DFT results

compound & space group & case & method & remark & result \\
\hline
GaAl$_{3}$Sb$_{3}$As & #25 & -0.75% isotropic strain within the (100) plane & HSE & without LO-TO splitting & highest optical phonon frequency at Γ 354 cm-1 \\
TiTa$_{2}$Cr & #123 & - & HISS+SOC & - & average DOS within approximately ±0.2 eV of the Fermi level 0.801 states/eV per atom; avg. Fermi velocity v$_{F}$ 4.083 10⁵ m/s \\
KAuSe & #63 & - & r²SCAN & - & enthalpy of formation -0.85 eV per atom \\
Li$_{2}$BaCaBi$_{2}$ & #164 & - & GGA-PBEsol & - & enthalpy of formation -0.87 eV per atom \\